PtPdSn4 (P4/mmm) was studied in LAK, where its density of states within about 0.4 eV of the Fermi level equals 0.320 states/eV per atom. Pd$_3$Ag$_2$Hg$_2$ (#15) was studied in DFT (r2SCAN), where its density of states within about 0.4 eV of the Fermi level equals 0.304 states/eV per atom. Within DFT (r2SCAN), Br substituting for O in LaNiO3 (R-3c) (1 in 24) is found to have a density of states within about 0.4 eV of the Fermi level of 0.114 states/eV per atom, a spin polarisation near the Fermi level of 89.67 %, a net spin moment of the cell of 9 μB and a largest spin moment on one atom of 1.257 μB. Within r²SCAN+D3(BJ), MgSc3Pt2 (Pmc21) is found to have a density of states within about 0.4 eV of the Fermi level of 0.790 states/eV per atom. Within DFT-PBEsol, a neutral iron-on-gallium antisite defect (FeGa) in Fe$_2$NiGa (#123) (simulation box of 32 atoms) is found to have a density of states within about 0.4 eV of the Fermi level of 0.875 states/eV per atom, a spin polarisation near the Fermi level of -35.35 %, a net spin moment of the cell of 41.67 μB and a largest spin moment on one atom of 2.530 μB. Within r²SCAN+D3(BJ)-ATM+SOC, a neutral Ca-on-Ir antisite in CaNb2Ir2 (I4/mmm) (25-atom cell) is found to have a density of states within about 0.4 eV of the Fermi level of 0.641 states/eV per atom. Within BEEF-vdW, a neutral titanium vacancy defect (Va$_{\mathrm{Ti}}$) in Ti$_2$VSi$_6$ (#21) (simulation box of 36 atoms) is found to have a density of states within about 0.4 eV of the Fermi level of 0.410 states/eV per atom. ZrCo6Ge6 (Immm) was studied in vdW-DF3-opt1, where its density of states within about 0.4 eV of the Fermi level equals 0.714 states/eV per atom. CuCo$_2$Te$_4$ (#141) was studied in r²SCAN-L, where its density of states within about 0.4 eV of the Fermi level equals 0.391 states/eV per atom. Within r²SCAN+SOC, bismuth on the silicon site (BiSi) in ε-FeSi-type NiSi (1 in every 16 substituted) is found to have a density of states within about 0.4 eV of the Fermi level of 0.322 states/eV per atom. A neutral hydrogen interstitial (H$_{\mathrm{i}}$) in Y$_3$Au$_2$Ag$_3$ (#157) (simulation box of 24 atoms) was studied in DFT (r2SCAN), where its density of states within about 0.4 eV of the Fermi level equals 0.568 states/eV per atom. Within DFT (r2SCAN), titanium on the chromium site (TiCr) in CrIr$_3$ (#221) (1 in every 8 substituted) is found to have a density of states within about 0.4 eV of the Fermi level of 0.709 states/eV per atom, a spin polarisation near the Fermi level of 32.21 %, a net spin moment of the cell of 9.606 μB and a largest spin moment on one atom of 2.455 μB. Silicon on the indium site (SiIn) in Mg$_4$In$_3$ (#176) (5.56% Si substitution) was studied in r²SCAN+SOC, where its density of states within about 0.4 eV of the Fermi level equals 0.387 states/eV per atom. Within r²SCAN+SOC, MoSi2-type Au2Al (I4/mmm) is found to have a density of states within about 0.4 eV of the Fermi level of 0.225 states/eV per atom. Within N12-SX, Hf$_6$PtBi (#200) is found to have a density of states within about 0.4 eV of the Fermi level of 0.589 states/eV per atom. Within hybrid DFT (HSE06), BaCu$_2$Al$_3$ (#63) is found to have a density of states within about 0.4 eV of the Fermi level of 0.220 states/eV per atom. Within hybrid DFT (HSE06), Sr$_2$Pt$_5$Ag$_5$ (#47) is found to have a density of states within about 0.4 eV of the Fermi level of 0.270 states/eV per atom. Within r²SCAN+D3(BJ), iron on the niobium site (FeNb) in TaNbMo$_2$S$_8$ (#25) (1 in every 4 substituted) is found to have a density of states within about 0.4 eV of the Fermi level of 0.233 states/eV per atom. Lithium on the nickel site (Li$_{\mathrm{Ni}}$) in V$_6$PtNi (#200) (1 in every 4 substituted) was studied in DFT (r2SCAN), where its density of states within about 0.4 eV of the Fermi level equals 1.129 states/eV per atom. Within OFR2, a neutral carbon vacancy defect (Va$_{\mathrm{C}}$) (next to 3 V and 3 Zr) in ZrV$_3$C$_4$ (#166) (simulation box of 32 atoms) is found to have a density of states within about 0.4 eV of the Fermi level of 0.507 states/eV per atom. Within SG4, Y$_5$NiPb$_3$ (#193) is found to have a density of states within about 0.4 eV of the Fermi level of 0.744 states/eV per atom. Gallium on the zinc site (GaZn) in Sr$_2$ZnIn$_2$ (#12) (1 in every 6 substituted) was studied in vdW-DF3-opt1, where its density of states within about 0.4 eV of the Fermi level equals 0.653 states/eV per atom. Within rVV10, vanadium on the zirconium site in Zr$_3$TiSe$_8$ (#166) (1 in every 6 substituted) (remark: doubtful: the moment doesn't fit the electron count, so bands are partly filled on this k-mesh) is found to have a density of states within about 0.4 eV of the Fermi level of 0.326 states/eV per atom, a spin polarisation near the Fermi level of 39.32 %, a net spin moment of the cell of 1.173 μB and a largest spin moment on one atom of 1.283 μB. Within DFT (r2SCAN), a neutral molybdenum vacancy defect (VMo) in W$_2$Mo$_2$GeSi$_7$ (#8) (simulation box of 36 atoms) is found to have a density of states within about 0.4 eV of the Fermi level of 0.123 states/eV per atom. A neutral sulfur vacancy defect (Va$_{\mathrm{S}}$) (site 4 of 4) in W$_2$VSnS$_8$ (#44) (simulation box of 24 atoms) was studied in DFT (r2SCAN) (remark: doubtful: the average over energy may be far from the value at the Fermi level itself, and can even change the other way), where its density of states within about 0.4 eV of the Fermi level equals 0.116 states/eV per atom and its spin polarisation near the Fermi level equals 69.26 %. Within DFT (r2SCAN), sodium on the vanadium site (Na$_{\mathrm{V}}$) in AlB2-type VB$_2$ (1 in every 8 substituted) is found to have a density of states within about 0.4 eV of the Fermi level of 0.327 states/eV per atom. Zirconium on the aluminum site (ZrAl) in PdAl$_2$ (#225) (1 in every 16 substituted) was studied in r²SCAN+D3(BJ)-ATM, where its density of states within about 0.4 eV of the Fermi level equals 0.411 states/eV per atom. V5P3 (P63/mcm) was studied in hybrid DFT (HSE06), where its density of states within about 0.4 eV of the Fermi level equals 0.557 states/eV per atom. A neutral rhodium vacancy defect (VRh) in Hf$_3$Rh$_2$CuGaAl$_2$ (#8) (simulation box of 27 atoms) was studied in DFT-PBEsol, where its density of states within about 0.4 eV of the Fermi level equals 0.387 states/eV per atom. Within DFT (r2SCAN), Sc10SnSiSe8 (P4/m) is found to have a density of states within about 0.4 eV of the Fermi level of 0.486 states/eV per atom and an energy of mixing from Sc5SnSe4 and Sc5SiSe4 in the I4/m structure of 0.848 meV/atom. Within hybrid DFT (HSE06), Pd$_3$Ag$_5$ (#65) is found to have a density of states within about 0.4 eV of the Fermi level of 0.240 states/eV per atom. Ni$_9$AlGe$_2$ (#123) was studied in SOGGA, where its density of states within about 0.4 eV of the Fermi level equals 0.881 states/eV per atom, its spin polarisation near the Fermi level equals -9.52 % and its largest spin moment on one atom equals 0.137 μB.